Simulation summary

Formula; Symmetry; System; Method; Remark; Result
(3NH2 + NH3)/AlN(0001) with one adsorbate on each top-layer Al; -; "Cl atom (in Cl3Si; bonded to Si; one of 3 alike) of reacted SiCl4 (split into Cl3H2NSi (with NH2 from the slab, with no bond to the surface) and Cl (on Al)), θ = 1.00 nm⁻²"; HSE06 ΔSCF on r2SCAN+rVV10 geometries; "its lab check passed, but had no case like this; the slab has an unscreened polarization field; the slab's own field lowers the top's lines by roughly 0.55 eV against the substrate's; other products may be lower"; core-level Cl 2p3/2 binding energy (from the vacuum level of the adsorbate-free surface, calibrated to one measured line) 204.74 eV
wurtzite GaN; #186; point defect O_i, charge -1, spin 1/2, about Cs symmetry, nucleus: Ga with 4 N at 1.83 to 1.97 Å, 1.83 Å from the atom with the most spin; HSE06; "this charge is never the stable one; the sign means little, as η is near 1"; "quadrupole coupling eQVzz/h of ⁶⁹Ga -23.4 MHz; field-gradient asymmetry η 0.91"
aqueous [WOF5(OH)]²⁻ ion; -; pentagonal-bipyramidal geometry, singlet state; ωB97M-V/SMD//B3LYP-D4 with no outer waters; -; "lowest Wiberg bond order from W to F 0.44; highest Wiberg bond order from W to F 0.56; Wiberg bond order from W to oxo 1.72; Wiberg bond order from W to hydroxide 0.71"
β-Si3N4; #176; point defect Ta_i, charge +3, spin 1, about S6 symmetry, nucleus: Si with 4 N at 1.72 to 1.75 Å, 4.55 Å from the atom with the most spin, mean of 6 alike; HSE06; -; net spin on the atom (in its Voronoi cell) 0.001 electrons
HfO2 in the polar orthorhombic Pca2_1 phase; -; -2% biaxial strain relative to the polar phase's (111) plane, lowest-energy orientation for this phase; HSE06 on r2SCAN+rVV10 geometries; not checked against measurements; energy relative to the polar Pca21 film 0.0 meV per formula unit
substitutional nitrogen impurity (N_O) in amorphous In-Ga-Zn-O of composition In:Ga:Zn = 2:1:1; -; O site with Zn–O = 1.97 Å and In–O = 2.16, 2.18, 2.26 Å before defect formation; r2SCAN; "a learned potential made the glass; not checked against measurements, and a related check on crystals missed; one site in one model"; transition level above valence band (+1/-1) 0.50 eV
an isolated pair of neutral K and Bi atoms; -; lowest electronic state found, classical scattering by the repulsive part of the potential, Bi striking K at rest, by laboratory energy; scalar-relativistic r2SCAN; not checked against measurements; "nuclear stopping cross section (at 634 eV) 869 eV Å²; nuclear stopping cross section (at 1903 eV) 1560 eV Å²; nuclear stopping cross section (at 6345 eV) 2730 eV Å²; nuclear stopping cross section (at 19035 eV) 4200 eV Å²"
reaction MoO2Cl2(AsH3)(g) + e⁻ → MoO2Cl2⁻(g) + AsH3⁺(g) + e⁻; -; -; PBE0-D3(BJ)//ωB97X-D3(BJ); not checked against measurements; thermochemical threshold energy at 0 K 7.19 eV
fluorinated m-HfO2(-111) with 18.3 F/nm²; -; reaction Hf(hfac)3* + F* + Hhfac(g) → Hf(hfac)4* + HF(g) at a top Hf atom (originally bonded to already come out onto the surface, 6.3 Å from its site, and has 6 F), after surface restructuring, in a cell of 1.31 nm²; ωB97M-V//r2SCAN+rVV10; "not checked against measurements; crowded by its periodic images; the surface has many rebuilt forms, and lower ones may exist; the surface is metastable, as it has a lower form"; reaction energy of the ligand's uptake 0.18 eV
lutetium germanide Lu3Ge4; #63; r2SCAN-relaxed structure, a < b < c; r2SCAN + Boltzmann transport with a constant relaxation time; this method missed its lab check on Hall coefficients for a constant mean free path; "ordinary weak-field Hall coefficient at 295 K (negative if electron-like) (field along a) 5.59 ×10⁻¹⁰ m³/C; ordinary weak-field Hall coefficient at 295 K (negative if electron-like) (field along b) 10.2 ×10⁻¹⁰ m³/C; ordinary weak-field Hall coefficient at 295 K (negative if electron-like) (field along c) 8.46 ×10⁻¹⁰ m³/C; ordinary weak-field Hall coefficient at 295 K (negative if electron-like) (averaged over directions) 8.09 ×10⁻¹⁰ m³/C"
amorphous In-Ga-Zn oxide (In:Ga:Zn = 2:2:1); -; "In atom (bonded to 6 O; 4.00 Å from the defect) at interstitial H (charge -1; as H on metal; nearest metals Ga at 1.6 Å, In at 2.7 Å, Zn at 2.8 Å, In at 3.1 Å and Ga at 3.5 Å)"; r2SCAN; "such values missed their lab check, which had only other elements; a learned potential made the glass; usually not the lowest form at this charge; includes a lasting rearrangement of the glass"; "quadrupole coupling C_Q of ¹¹⁵In 241 MHz; field-gradient asymmetry η 0.82"
first transition state in the aqueous cleavage of the Si-H bond of Si(GeH3)F2-H (a cluster model of SiGe) by water; -; "3 further explicit waters, in pure water, associative path; at this point: Si-O forms and 2 H transfers"; B3LYP-D4/C-PCM; -; "Si-H distance (bond to the leaving group) 1.486 Å; magnitude of the imaginary frequency 544 cm-1; Si-O distance (forming bond) 1.817 Å; angle between the forming bond and the bond to the leaving group 92 degrees"